Q: What does r2SCAN give for rhombohedral HfTa(PO₄)₃ (space group R3c)?
A: The vibrational free energy (50 K) is 93 meV/atom, the vibrational free energy (100 K) is 91 meV/atom, the vibrational free energy (200 K) is 83 meV/atom, the vibrational free energy (298 K) is 68 meV/atom, the vibrational free energy (600 K) is -8 meV/atom and the vibrational free energy (1000 K) is -159 meV/atom.

Task: estimate the r2SCAN result for tetragonal Fe₆AlGe (space group P4/mmm).
Answer: vibrational free energy (50 K) 41 meV/atom, vibrational free energy (100 K) 39 meV/atom, vibrational free energy (200 K) 26 meV/atom, vibrational free energy (298 K) 3 meV/atom, vibrational free energy (600 K) -107 meV/atom and vibrational free energy (1000 K) -313 meV/atom

Q: What does r2SCAN give for monoclinic BiIrO₄ (space group C2/c)?
A: The vibrational free energy (50 K) is 62 meV/atom, the vibrational free energy (100 K) is 60 meV/atom, the vibrational free energy (200 K) is 49 meV/atom, the vibrational free energy (298 K) is 31 meV/atom, the vibrational free energy (600 K) is -63 meV/atom and the vibrational free energy (1000 K) is -244 meV/atom.

Q: What does r²SCAN+rVV10 give for triclinic PdNF (space group P1̄)?
A: The vibrational free energy (50 K) is 68 meV/atom, the vibrational free energy (100 K) is 66 meV/atom, the vibrational free energy (200 K) is 52 meV/atom, the vibrational free energy (298 K) is 30 meV/atom, the vibrational free energy (600 K) is -75 meV/atom and the vibrational free energy (1000 K) is -270 meV/atom.

Task: estimate the r²SCAN+rVV10 result for C8H8Br2CoN4 (space group I4122).
Answer: vibrational free energy (50 K) 190 meV/atom, vibrational free energy (100 K) 189 meV/atom, vibrational free energy (200 K) 181 meV/atom, vibrational free energy (298 K) 170 meV/atom, vibrational free energy (600 K) 113 meV/atom and vibrational free energy (1000 K) 0.0 meV/atom

Q: What does r²SCAN+rVV10 give for triclinic BaGa₂GeSe₆ (BGGSe) (space group P1)?
A: The vibrational free energy (50 K) is 26 meV/atom, the vibrational free energy (100 K) is 20 meV/atom, the vibrational free energy (200 K) is -4 meV/atom, the vibrational free energy (298 K) is -39 meV/atom, the vibrational free energy (600 K) is -191 meV/atom and the vibrational free energy (1000 K) is -452 meV/atom.

Q: What does r2SCAN give for monoclinic NaBaBO₃ (space group C2/m)?
A: The vibrational free energy (50 K) is 77 meV/atom, the vibrational free energy (100 K) is 75 meV/atom, the vibrational free energy (200 K) is 63 meV/atom, the vibrational free energy (298 K) is 43 meV/atom, the vibrational free energy (600 K) is -51 meV/atom and the vibrational free energy (1000 K) is -228 meV/atom.

Q: What does r2SCAN give for TeO3 (space group Pnma)?
A: The vibrational free energy (50 K) is 77 meV/atom, the vibrational free energy (100 K) is 76 meV/atom, the vibrational free energy (200 K) is 70 meV/atom, the vibrational free energy (298 K) is 57 meV/atom, the vibrational free energy (600 K) is -17 meV/atom and the vibrational free energy (1000 K) is -170 meV/atom.

Q: What does r²SCAN+rVV10 give for monoclinic K₂Bi₈Se₁₃ (space group C2/m)?
A: The vibrational free energy (50 K) is 18 meV/atom, the vibrational free energy (100 K) is 10 meV/atom, the vibrational free energy (200 K) is -20 meV/atom, the vibrational free energy (298 K) is -61 meV/atom, the vibrational free energy (600 K) is -234 meV/atom and the vibrational free energy (1000 K) is -522 meV/atom.

Task: estimate the r2SCAN result for B-Ta2O5 (space group C2/c).
Answer: vibrational free energy (50 K) 71 meV/atom, vibrational free energy (100 K) 69 meV/atom, vibrational free energy (200 K) 61 meV/atom, vibrational free energy (298 K) 45 meV/atom, vibrational free energy (600 K) -39 meV/atom and vibrational free energy (1000 K) -205 meV/atom

Task: estimate the r²SCAN+rVV10 result for tetragonal C₂₄H₂₀BRb (rubidium tetraphenylborate) (space group I4̄2m).
Answer: vibrational free energy (50 K) 217 meV/atom, vibrational free energy (100 K) 216 meV/atom, vibrational free energy (200 K) 211 meV/atom, vibrational free energy (298 K) 204 meV/atom, vibrational free energy (600 K) 162 meV/atom and vibrational free energy (1000 K) 72 meV/atom

Task: estimate the r2SCAN result for wurtzite copper hydride.
Answer: vibrational free energy (50 K) 111 meV/atom, vibrational free energy (100 K) 107 meV/atom, vibrational free energy (200 K) 92 meV/atom, vibrational free energy (298 K) 70 meV/atom, vibrational free energy (600 K) -23 meV/atom and vibrational free energy (1000 K) -194 meV/atom

Q: What does r2SCAN give for monoclinic LiAlAs₂O₇ (space group C2)?
A: The vibrational free energy (50 K) is 82 meV/atom, the vibrational free energy (100 K) is 81 meV/atom, the vibrational free energy (200 K) is 74 meV/atom, the vibrational free energy (298 K) is 61 meV/atom, the vibrational free energy (600 K) is -13 meV/atom and the vibrational free energy (1000 K) is -164 meV/atom.

Task: estimate the r²SCAN+U result for monoclinic V(SeO₃)₂ (space group P2₁/c).
Answer: vibrational free energy (50 K) 71 meV/atom, vibrational free energy (100 K) 69 meV/atom, vibrational free energy (200 K) 59 meV/atom, vibrational free energy (298 K) 42 meV/atom, vibrational free energy (600 K) -44 meV/atom and vibrational free energy (1000 K) -214 meV/atom

Task: estimate the r²SCAN+rVV10 result for orthorhombic BaY₂S₄ (space group Pnma).
Answer: vibrational free energy (50 K) 34 meV/atom, vibrational free energy (100 K) 30 meV/atom, vibrational free energy (200 K) 13 meV/atom, vibrational free energy (298 K) -15 meV/atom, vibrational free energy (600 K) -144 meV/atom and vibrational free energy (1000 K) -373 meV/atom

Q: What does r2SCAN give for fergusonite lutetium tantalate (space group C2/c)?
A: The vibrational free energy (50 K) is 67 meV/atom, the vibrational free energy (100 K) is 65 meV/atom, the vibrational free energy (200 K) is 55 meV/atom, the vibrational free energy (298 K) is 38 meV/atom, the vibrational free energy (600 K) is -51 meV/atom and the vibrational free energy (1000 K) is -224 meV/atom.

Q: What does r2SCAN give for KCa(NH2)3 (space group P21/c)?
A: The vibrational free energy (50 K) is 182 meV/atom, the vibrational free energy (100 K) is 181 meV/atom, the vibrational free energy (200 K) is 172 meV/atom, the vibrational free energy (298 K) is 157 meV/atom, the vibrational free energy (600 K) is 82 meV/atom and the vibrational free energy (1000 K) is -59 meV/atom.

Q: What does r2SCAN give for monoclinic Sr₂YAg₅S₆ (space group C2/m)?
A: The vibrational free energy (50 K) is 26 meV/atom, the vibrational free energy (100 K) is 20 meV/atom, the vibrational free energy (200 K) is -5 meV/atom, the vibrational free energy (298 K) is -40 meV/atom, the vibrational free energy (600 K) is -193 meV/atom and the vibrational free energy (1000 K) is -455 meV/atom.

Q: What does r²SCAN+rVV10 give for trigonal Lu₂CAt₂ (space group P3̄m1)?
A: The vibrational free energy (50 K) is 26 meV/atom, the vibrational free energy (100 K) is 19 meV/atom, the vibrational free energy (200 K) is -7 meV/atom, the vibrational free energy (298 K) is -44 meV/atom, the vibrational free energy (600 K) is -201 meV/atom and the vibrational free energy (1000 K) is -469 meV/atom.

Q: What does r2SCAN give for triclinic AlPSeS₃ (space group P1)?
A: The vibrational free energy (50 K) is 49 meV/atom, the vibrational free energy (100 K) is 46 meV/atom, the vibrational free energy (200 K) is 32 meV/atom, the vibrational free energy (298 K) is 9 meV/atom, the vibrational free energy (600 K) is -102 meV/atom and the vibrational free energy (1000 K) is -305 meV/atom.

Task: estimate the r²SCAN+rVV10 result for alpha-Bi₂O₂(SeO₃).
Answer: vibrational free energy (50 K) 54 meV/atom, vibrational free energy (100 K) 50 meV/atom, vibrational free energy (200 K) 34 meV/atom, vibrational free energy (298 K) 10 meV/atom, vibrational free energy (600 K) -103 meV/atom and vibrational free energy (1000 K) -310 meV/atom

Task: estimate the r²SCAN+rVV10 result for Bi4Te3S3 (space group R3m).
Answer: vibrational free energy (50 K) 19 meV/atom, vibrational free energy (100 K) 12 meV/atom, vibrational free energy (200 K) -18 meV/atom, vibrational free energy (298 K) -59 meV/atom, vibrational free energy (600 K) -228 meV/atom and vibrational free energy (1000 K) -513 meV/atom

Q: What does r²SCAN+U give for monoclinic MnV₂O₆ (manganese metavanadate) (space group C2/c)?
A: The vibrational free energy (50 K) is 72 meV/atom, the vibrational free energy (100 K) is 70 meV/atom, the vibrational free energy (200 K) is 60 meV/atom, the vibrational free energy (298 K) is 43 meV/atom, the vibrational free energy (600 K) is -46 meV/atom and the vibrational free energy (1000 K) is -217 meV/atom.

Task: estimate the r2SCAN result for triclinic BaNpO₄(OH)·H₂O (space group P1̄).
Answer: vibrational free energy (50 K) 126 meV/atom, vibrational free energy (100 K) 124 meV/atom, vibrational free energy (200 K) 113 meV/atom, vibrational free energy (298 K) 95 meV/atom, vibrational free energy (600 K) 9 meV/atom and vibrational free energy (1000 K) -154 meV/atom

Task: estimate the r2SCAN result for orthorhombic KGaH₄ (potassium gallium hydride) (space group Pnma).
Answer: vibrational free energy (50 K) 131 meV/atom, vibrational free energy (100 K) 128 meV/atom, vibrational free energy (200 K) 116 meV/atom, vibrational free energy (298 K) 98 meV/atom, vibrational free energy (600 K) 16 meV/atom and vibrational free energy (1000 K) -137 meV/atom

Q: What does r2SCAN give for tetragonal Ti₃Pt₄Sb₄ (space group I4̄2m)?
A: The vibrational free energy (50 K) is 30 meV/atom, the vibrational free energy (100 K) is 26 meV/atom, the vibrational free energy (200 K) is 6 meV/atom, the vibrational free energy (298 K) is -24 meV/atom, the vibrational free energy (600 K) is -160 meV/atom and the vibrational free energy (1000 K) is -400 meV/atom.

Q: What does r2SCAN give for rhombohedral MgMnN₂ (space group R3̄m)?
A: The vibrational free energy (50 K) is 79 meV/atom, the vibrational free energy (100 K) is 79 meV/atom, the vibrational free energy (200 K) is 75 meV/atom, the vibrational free energy (298 K) is 64 meV/atom, the vibrational free energy (600 K) is -1 meV/atom and the vibrational free energy (1000 K) is -141 meV/atom.

Task: estimate the r2SCAN result for orthorhombic GaNbO₄ (gallium niobate) (space group Pnc2).
Answer: vibrational free energy (50 K) 72 meV/atom, vibrational free energy (100 K) 71 meV/atom, vibrational free energy (200 K) 63 meV/atom, vibrational free energy (298 K) 49 meV/atom, vibrational free energy (600 K) -30 meV/atom and vibrational free energy (1000 K) -189 meV/atom

Task: estimate the r2SCAN result for hexagonal YPtP (space group P6̄m2).
Answer: vibrational free energy (50 K) 31 meV/atom, vibrational free energy (100 K) 26 meV/atom, vibrational free energy (200 K) 5 meV/atom, vibrational free energy (298 K) -26 meV/atom, vibrational free energy (600 K) -166 meV/atom and vibrational free energy (1000 K) -410 meV/atom

Task: estimate the r2SCAN result for Ca5MnP4 (space group Cm).
Answer: vibrational free energy (50 K) 35 meV/atom, vibrational free energy (100 K) 32 meV/atom, vibrational free energy (200 K) 16 meV/atom, vibrational free energy (298 K) -11 meV/atom, vibrational free energy (600 K) -135 meV/atom and vibrational free energy (1000 K) -359 meV/atom

Task: estimate the r²SCAN+U result for ilmenite-type MgMnO₃.
Answer: vibrational free energy (50 K) 79 meV/atom, vibrational free energy (100 K) 79 meV/atom, vibrational free energy (200 K) 74 meV/atom, vibrational free energy (298 K) 64 meV/atom, vibrational free energy (600 K) -2 meV/atom and vibrational free energy (1000 K) -144 meV/atom

Q: What does r2SCAN give for monoclinic IrBiP (space group P2₁/c)?
A: The vibrational free energy (50 K) is 37 meV/atom, the vibrational free energy (100 K) is 33 meV/atom, the vibrational free energy (200 K) is 16 meV/atom, the vibrational free energy (298 K) is -12 meV/atom, the vibrational free energy (600 K) is -138 meV/atom and the vibrational free energy (1000 K) is -364 meV/atom.